Computed values

Task: estimate the r²SCAN result for Co4 Hf3 Si4 (Immm).
Answer: maximum magnetic moment on an individual atom 0.56 Bohr magnetons, μ0M 0.15 T, unsigned degree of spin polarisation at EF 1 % and energy change from FM to the most stable non-FM ordering 6 meV per magnetic atom

Q: What does Boltzmann equation in r2SCAN+U give for In3CrO6 (R-3)?
A: The relative contribution of phonon coherences to the lattice thermal conductivity at 300 K (BTE, r2SCAN+U) is 2.97 % and the average frequency-normalised phonon broadening at 300 K from r2SCAN+U Boltzmann transport calculations is 1.40 %.

Q: What does r2SCAN, at 300 K with vibrations give for Al1 C1 Mn3 (Pm-3m)?
A: The equilibrium volume at 300 K (r2SCAN + phonons) is 12.54 Å^3/atom.

Q: What does HSE give for ordered Mg0.5Hg0.25Cd0.25Se (I-42m)?
A: The calculated band gap is 1.98 eV.

Q: What does HSE give for ordered BaHf0.5Ti0.5O3 (Fm-3m) (remark: without LO-TO splitting)?
A: The top zone-centre optical mode is 801 cm⁻¹.

Q: What does r2SCAN+rVV10 give for Mg3MoN4 (Pmn21)?
A: The calculated direct band gap is 3.52 eV.

Task: estimate the r²SCAN result for Al1 Sn1 V6 (Pm-3).
Answer: total magnetic moment per atom 0.00 μB/atom

Q: What does r2SCAN+rVV10 give for a (101)-oriented surface of Ge1 In4 Sb2 Te1 (I-42m)?
A: The γ_surf is 0.62 J m⁻².

Task: estimate the r²SCAN result for In1 S4 Sn2 (R-3m).
Answer: ρ 4.77 g/cc, decomposition energy (negative if stable) 85 meV atom⁻¹, cohesive energy 3.47 eV atom⁻¹ and DOS at the Fermi level 0.39 per eV per atom

Q: What does r2SCAN+rVV10 give for As1 Br1 Cd2 (I-42d)?
A: The lattice thermal conductivity along the a axis at 300 K from the Boltzmann transport equation with r2SCAN is 0.68 W m⁻¹ K⁻¹, the κL along b at 300 K (r2SCAN, phonon BTE) is 0.68 W m⁻¹ K⁻¹, the c-axis lattice thermal conductivity at 300 K from the Boltzmann transport equation with r2SCAN is 0.71 W m⁻¹ K⁻¹, the κ-weighted median phonon MFP (r2SCAN, BTE, 300 K) is 15.3 nm, the directionally averaged lattice thermal conductivity κl at 300 K for a monoisotopic composition (Peierls–Boltzmann equation, r2SCAN) is 0.69 W m⁻¹ K⁻¹ and the fractional four-phonon contribution to the inverse lifetime of heat-carrying phonons at 300 K from Boltzmann transport theory at the r2SCAN level is 40.0 %.

Task: estimate the r2SCAN+rVV10, for the best-conducting or the mean polarisation result for Sc4TiN5 (I4/mmm).
Answer: lowest plasmon excitation energy (polarization-averaged or polarized along the best-conducting direction) 1.31 eV

Task: estimate the r2SCAN+DMFT at 600 K result for Cu1 Ir1 O4 (Cmmm).
Answer: relative change in resistivity for a tenfold reduction in the assumed scattering rate 88 %

Task: estimate the r²SCAN result for Al2 Ge1 Ni5 (Cmmm).
Answer: ρ 7.64 g/cc, decomposition energy (negative if stable) 8 meV atom⁻¹, cohesive energy 4.73 eV atom⁻¹ and DOS at the Fermi level 0.66 per eV per atom

Q: What does B3LYP give for ordered Mg0.5Zn0.5S (P-4m2)?
A: The static relative permittivity is 7.7.

Task: estimate the r²SCAN result for a (131)-oriented surface of Ca2 Ge1 O4 (Cmc2_1).
Answer: γ_surf 0.71 J m⁻²

Q: What does r2SCAN+rVV10 give for Hf1 La1 Rh1 (P4/nmm)?
A: The formation energy is -0.62 eV atom⁻¹.

Q: What does r²SCAN give for C1 Tl1 Zr3 (Pm-3m) (spin-restricted)?
A: The rigidity modulus is 72.7 GPa and the elastic modulus (E) is 186 GPa.

Task: estimate the r²SCAN result for Ca7Ge3P2 (Cmmm).
Answer: average volume per atom 29.9 Å^3/atom

Q: What does r²SCAN give for Cr8 Rh1 (I4/mmm)?
A: The average volume per atom is 13.2 Å^3/atom.

Q: What does r²SCAN give for a (0001)-oriented surface of Ba1 Ca2 Mg1 O8 Si2 (P-3)?
A: The ionization potential is 5.77 eV.

Q: What does HSE give for Ca3 O7 Sn2 (Cmc2_1)?
A: The formation energy is -2.41 eV atom⁻¹.

Task: estimate the HSE06+D3 result for Bi3 In5 Se12 (Ia-3d).
Answer: average volume per atom 26.9 Å^3/atom

Q: What does HSE06 with spin-orbit coupling where it matters, averaged at 300 K give for Cd1 Se4 Sn1 Sr1 (Ama2)?
A: The avg. mh* at the HSE06 level is 0.95 mₑ.

Q: What does r²SCAN give for U2Ru3P (R-3m)?
A: The average volume per atom is 16.3 Å^3/atom.